Computed values

crystal	space group	system	method	remark	result
monoclinic HfO2	P21/c	As on Hf's site, charge +1	r²SCAN	-	As–O distance (4th nearest O atom) 1.89 Å; k_stretch(As–O) for the 4th nearest O 3.6 eV/Å²; As–O distance (5th nearest O atom) 1.92 Å; k_stretch(As–O) for the 5th nearest O 2.5 eV/Å²; As–O distance (6th nearest O atom) 2.02 Å; k_stretch(As–O) for the 6th nearest O -2.5 eV/Å²
Ta2N	P-31m	dissolved Cd, rich limits set by the pure elements or spontaneous vacancies, ignoring other compounds	RPBE on r2SCAN geometries	the same calculation in r2SCAN missed its lab check	equilibrium activation energy Q for diffusion via Ta vacancies in the Ta-rich limit, measured from its lowest-energy site 5.56 eV; equilibrium activation energy for diffusion by the Ta vacancy mechanism, relative to its most stable site (N-rich limit) 4.39 eV
pristine W(110)	-	Br atom (bonded to H, and to 2 W of the surface) of intact adsorbed HBr, coverage 0.88 per nm²	RPBE ΔSCF on r2SCAN+rVV10 geometries	not checked against measurements; at best metastable, as a reacted form is lower	ΔBE(Br 3d5/2) vs. Br bonded to H in HBr(g) (adsorbate-free surface work function Φ added) -1.67 eV
the sublimation Ti2(hmds)2(C3H9NSi)2(NMe2)2(s) → Ti2(hmds)2(C3H9NSi)2(NMe2)2(g) (C3H9NSi has SMILES C[Si](C)(C)[N-2])	-	molecular crystal, space group C2/c, 2 formula units per primitive cell	rev-vdW-DF2	this method missed its lab check on differences between like compounds; this functional's sublimation energies depend on the pseudopotentials	static sublimation energy without vibrational contributions 176.6 kJ/mol; subl. enthalpy (298 K, ΔE_static − 2RT approximation) 171.6 kJ/mol; cohesive energy of the crystal relative to unrelaxed molecules 181.6 kJ/mol; ΔE_relax (isolated molecule, crystal geometry → optimized geometry) -5.0 kJ/mol
clean 4H-SiC(11-20) after uptake of 3.7 HBr/nm²	-	removal of one surface atom as SiBr(g), 1.07 nm² cell	RPBE//r2SCAN+rVV10	not checked against measurements; an upper bound	energy cost of removal at the easiest site found, with any ligands abstracted from the surface 6.01 eV
a-Ga-Zn-O (cation ratio Ga:Zn = 1:2)	-	O atom (bonded to 1 Ga and 3 Zn; 3.36 Å from the defect) at an O vacancy with one H 4.0 Å away (charge -1; as H on metal; the missing O was bonded to 1 Ga and 2 Zn; the metals nearest to the vacant site are Zn at 1.4 Å, Zn at 1.7 Å, Ga at 2.1 Å, Ga at 3.1 Å and Zn at 3.2 Å)	r²SCAN	such values missed their lab check; a learned potential made the glass; metals trap two of the electrons, and in HSE06 such forms are almost never as stable as charge +1	NQCC C_Q for ¹⁷O -1.52 MHz; EFG asymmetry parameter η 0.65
monoclinic Ga2O3	-	complex formed by a Be atom occupying a Ga lattice site and a Be atom occupying a Ga lattice site, charge -1, spin 1/2, on the Ga site with 4 O at a mean 1.84 Å and the Ga site with 4 O at a mean 1.84 Å, about Cs symmetry, nucleus: Ga with 6 O at 1.92 to 2.12 Å, 2.12 Å from the atom with the most spin	DD-PBE0 on HSE06 geometries	the isotropic part lacks core polarization	gallium-69 contact hyperfine constant -45.7 MHz; axial hyperfine coupling constant b of ⁶⁹Ga (with A∥ = a + 2b) -1.00 MHz
isolated Co adatom on Mo(110) whose top layer contains Pt at a fraction of 1/4	-	-	transition-state theory on PBEsol with r2SCAN+rVV10's prefactor	not checked against measurements; functionals disagree on its spin; the added element's arrangement is assumed; the prefactor is assumed, and may be tenfold off	per-path rate constant for adatom exchange with a surface atom at 25 °C 0.0052 s⁻¹; per-path rate constant for adatom exchange with a surface atom at 100 °C 5.5 s⁻¹; per-path rate constant for adatom exchange with a surface atom at 250 °C 16000 s⁻¹; per-path rate constant for adatom exchange with a surface atom at 400 °C 1.3e+06 s⁻¹
Ni at the coincidence interface of Ru(0001) with N-terminated WC-type TaN(0001)	-	one solute atom per 1.01 nm², matched at 16:13 surface cells, rotated by 13.9°, TaN strained by 2.2% and 2.2%	RPBE	the same calculation in r2SCAN missed its lab check; an idealized interface, with no sites tried inside the TaN; the fracture surfaces are metastable	Rice-Wang change in work of separation per solute atom, solute on the TaN fracture surface (negative if embrittling) 0.32 eV
bromine loss from adsorbed SiBr2Cl2 (SiBr2Cl2* → SiBrCl2* + Br*) on the Mo/Si-terminated (110) slab of tetragonal MoSi2	-	-	optB88-vdW//rev-vdW-DF2	the same calculation in rev-vdW-DF2 missed its lab check; the saddle has no imaginary mode on a rigid slab; the barrier may be too low, as DFT didn't follow the whole path	transition-state energy relative to the adsorbed reactant 0.28 eV; transition-state energy relative to the gas-phase reactant -2.03 eV
tetragonal perovskite BaTiO3	-	Li interstitial defect	DD-RSH-CAM	the perfect host is probably unstable at 0 K; a lower state may be missing; this method missed its lab check	highest stable charge state 1 e; lower limit of the stable charge states 0.00 e
F at a subsurface interstitial site of Rh(100)	-	the most weakly bound atom of an adsorbed layer of 10.4 F atoms/nm² (6 per cell), with the others left on the surface, most stable site 2.15 to 4.3 Å deep	rev-vdW-DF2	-	wavenumber ν̃ of the lowest of three localised fluorine vibrations in a static lattice 430 cm-1; F vib. freq. (fixed host, 2nd highest of 3 modes) 438 cm-1; ν_max(F) (highest of 3 modes, fixed host) 469 cm-1
C	#227	substitutional W impurity, charge -1, spin 1/2, about D2d symmetry, nucleus: C with 4 C at 1.53 to 1.55 Å, 4.38 Å from the atom with the most spin, mean of 4 alike	r2SCAN on HSE06 geometries	in a test radical the isotropic part was over 25% off the all-electron value	A_iso(¹³C) 3.89 MHz; ¹³C anisotropic hyperfine parameter b (A∥ = a + 2b) 0.27 MHz
a-In-Zn-O (cation ratio In:Zn = 1:5)	-	O atom (of a hydroxyl; neighbours Zn at 1.99 Å (which has 4 O), Zn at 2.15 Å (4 O), Zn at 2.18 Å (5 O); H at 0.997 Å; 1.0 Å from the defect) at interstitial H (charge +1; as a hydroxyl; nearest metals Zn at 2.2 Å, Zn at 2.4 Å, Zn at 2.6 Å, Zn at 2.7 Å and In at 2.8 Å)	HSE06 ΔSCF on r2SCAN geometries	a learned potential made the glass; without the cell's charged background, about 0.2 eV higher per unit of positive charge	O 1s core-level binding energy shift relative to the O average in the defect-free film 1.35 eV
hydroxylated anatase TiO2(001) (4.7 terminal OH nm⁻²)	-	reaction OH* + HCOOH → O2CH* + H2O (surface group's replacement), 1.28 nm² cell	r2SCAN+rVV10	the saddle covers only a later part of the step	ΔZPE‡ (transition state minus adsorbed state) -0.02 eV; ZPE(TS) − ZPE(separated reactants) 0.02 eV
one O2 molecule on H-terminated porous monolayer h-BN (free-standing, ten-atom two-fused-ring pore, 8 rim atoms with one H each)	-	the relaxed defect's two sides differ, and one is called the upper, in its physisorption well on the upper side	RPBE-D3(0) on r2SCAN+rVV10 geometries	the molecule can also react with the sheet	total magnetic moment μ_tot (spin contribution) 2 Bohr magnetons
ferroelectric orthorhombic (Pca2_1) Hf0.5Zr0.5O2(111) sandwiched between short-circuited Pt(111) electrodes	-	6 cation planes thick, ordered alloy, fcc Pt strained to fit the film, abrupt single-domain model, polarization counted from cubic fluorite, with 1/2 N added for each outermost cation at its top interface, polarized away from the top interface	LDA on r2SCAN+rVV10 geometries	not checked against measurements; an electrode reconstructed; an electrode reconstructed in the reference capacitor	change in the top electron barrier on going from the stoichiometric to the off-stoichiometric interface 0.42 eV
NbC	#225	Ag atom occupying a Nb lattice site	r²SCAN	not checked against measurements	solution energy of Ag relative to bulk Ag and bulk Nb 5.85 eV
aqueous reaction in which water, with help from H3PO4, splits the Si-N bond of SiH(NH2)2-NHSiH3 (a molecular model of polysilazane or H-rich nitride)	-	3 further explicit waters, etchant at 1 mol/L, associative path	ωB97M-V/SMD//B3LYP-D4	this method missed its lab check; the change with temperature is unreliable; probably overstates the barrier, as another protonated group would leave first; another of the molecules may react from a side branch more easily; ωB97M-V's Si-N barriers are far below those from measured etch rates	ΔG‡ at 80 °C (maximum rise in G from the reactants or any prior minimum) 54.0 kJ/mol; log10 of the pseudo-first-order Eyring rate constant per bond in s⁻¹ at 80 °C and 1 mol/L etchant 4.9; ΔG‡ at 160 °C (maximum rise in G from the reactants or any prior minimum) 57.1 kJ/mol; log10 of the pseudo-first-order Eyring rate constant per bond in s⁻¹ at 160 °C and 1 mol/L etchant 6.1
dicobalt hexacarbonyl tert-butylacetylene adsorbed on bare Si(100), with buckled dimers (p(2×2))	-	coverage 0.42 per nm², intact	RPBE-D3//r2SCAN+rVV10	the same calculation in r2SCAN+rVV10 missed its lab check; partly dissociated, with a bond stretched by over 18%	Ead (negative values indicate attraction to the surface) -2.90 eV
the aqueous cleavage of the Si-O bond of Si(OH)3-OSi(CH3)3 (a cluster model of a silylated oxide or low-k film) by F⁻	-	3 further explicit waters, etchant at 1 mol/L, associative path	r2SCAN-D4/SMD//B3LYP-D4	this method missed its lab check; the change with temperature is unreliable	log10 of the pseudo-first-order Eyring rate constant per bond in s⁻¹ at 80 °C and 1 mol/L etchant 1.5
sinoite (Si2N2O)	-	complex formed by an O-on-N antisite and a B atom occupying a Si lattice site, in its lowest form at each charge	DD-r2SCAN	not checked against measurements	lowest eigenvalue of the elastic dipole tensor in charge state 0 (positive for lattice expansion) -14.1 eV; intermediate principal elastic dipole component, charge 0 (sign convention: positive = expansive) -6.9 eV; maximum eigenvalue of the elastic dipole tensor Pij for q = 0 (positive = expansive) 2.4 eV
Ge dangling bond back-bonded to two Ge and one O near the GeO2/Ge(001) interface	-	0.9 Å into the Ge from interface 1, total charge 0, reaction: among the atoms of Ge-H + HCl, a step that breaks Ge-H and O-H and forms Ge-Cl and H-H	r²SCAN	one path at one site in one model; not checked against measurements	relative energy of the initial configuration (zero: neutral passivated defect alone + gaseous HCl) 0.33 eV
Ir	#225	Si_Ir–O_Ir pair (with O off-center), 108-site supercell	PBEsol on rescaled r2SCAN geometries	not checked against measurements; may include binding to the vacancy beside O; the interaction reaches far, so further shells and periodic images may matter; only an order of magnitude, with no vibrational entropy	log₁₀ K_pair at 100 °C (dilute-limit equilibrium ratio of pair concentration to the product of isolated-solute concentrations, all per host atom) 17.1; log₁₀ K_pair at 400 °C (dilute-limit equilibrium ratio of pair concentration to the product of isolated-solute concentrations, all per host atom) 9.7